First-principles data

[HSE06 with spin-orbit coupling] MgCdSi2P4 [I-4]: minimum direct gap minus fundamental gap from HSE06 with spin-orbit coupling = 0.00 eV, Eg(HSE06) − Eg(HSE06+SOC) = 0.00 eV